{"formula": "strontium lead telluride Sr3PbTe4", "sg": "#123", "xc": "SevenNet-0 (machine-learned potential)", "frequency of the lowest Γ-point optical mode (negative values denote imaginary frequencies) [cm^-1]": 23.13}
{"formula": "Sn2Zn2Se3Te", "sg": "#8", "xc": "HSEsol", "computed Eg [eV]": 0.71}
{"formula": "Ti-W compound Ti3W5", "sg": "#65", "xc": "PBEsol", "electron-phonon resistivity at 300 K [uOhm cm]": 17.5}
{"formula": "Pt2Ge", "sg": "P-62m", "case": "on the lattice of Ni2Ge", "xc": "r²SCAN", "electron-phonon resistivity at 300 K [uOhm cm]": 9.5}
{"formula": "KSeO2F", "sg": "#11", "case": "+0.8% uniaxial strain parallel to [100]", "xc": "PBEsol", "atomic volume [Å³/atom]": 18.4}
{"formula": "ordered Ge0.875Si0.125", "sg": "#8", "xc": "r²SCAN", "atomic volume [Å³/atom]": 22.4}
{"formula": "cadmium mercury sulfide Cd5HgS6", "sg": "#157", "case": "using the Cd5HgSe6 cell parameters", "xc": "HSE06", "computed min. direct gap [eV]": 1.555}
{"formula": "Sc2InGaN4", "sg": "Cm", "xc": "PBEsol on HSE06 bands + SOC", "orientation-averaged electron mobility at 300 K [cm2/V·s]": 170.8}
{"formula": "Au2Ag2SnSb", "sg": "I4mm", "xc": "LAK", "remark": "doubtful: it includes the strain energy of another functional's geometry", "formation energy per atom [eV atom⁻¹]": 0.07}
{"formula": "LaHSe2", "sg": "#11", "case": "using the LaHS2 cell parameters", "xc": "PBEsol", "computed Eg [eV]": 1.30}
{"formula": "SrZrO3", "sg": "Pnma", "case": "+2% biaxial strain in the (001) plane, other dimensions held", "xc": "r²SCAN", "low-frequency dielectric constant": 49.5, "experiment": "unstrained SrZrO3 (perovskite, Pnma): static permittivity 30 (ceramic)"}
{"formula": "Cs2WO2S2", "sg": "#15", "case": "-0.75% (001) biaxial strain", "xc": "r²SCAN", "atomic volume [Å³/atom]": 29.0}
{"formula": "SrLaNaSSe2", "sg": "Cmcm", "case": "on the lattice of SrLaAgSSe2", "xc": "PBEsol", "computed Eg [eV]": 1.44}
{"formula": "lanthanum ruthenium carbide La2RuC", "sg": "#71", "xc": "optB88-vdW", "density of states N(E) averaged over approximately EF ± 0.2 eV [states/eV per atom]": 0.890, "mean Fermi speed [10⁵ m/s]": 3.531}
{"formula": "Ge4S2SeTe", "sg": "#8", "xc": "PET-OMAD-S (machine-learned potential)", "formation energy per atom [eV atom⁻¹]": -0.20}
{"formula": "Au4S4IBr3", "sg": "#1", "xc": "HSE06+D3(BJ)", "arithmetic mean of the Voigt and Reuss shear moduli [GPa]": 16.43, "E_Hill [GPa]": 41.47, "ω_max(Γ) of the simulation cell [cm^-1]": 470.4, "mixing energy relative to AuSBr and AuSI in the P-1 structure [meV per atom]": 0.491, "Voigt-Reuss-Hill Poisson ratio ν_VRH": 0.262, "longitudinal wave velocity of the polycrystalline aggregate [km/s]": 2.667}